Computed values

crystal, symmetry, theory, remark, mixing enthalpy with respect to Pnma TiSe and Pnma ZrSe [meV per atom]
ordered Zr0.625Ti0.375Se, Cm, LDA, doubtful: it includes the strain energy of another functional's geometry, 35.41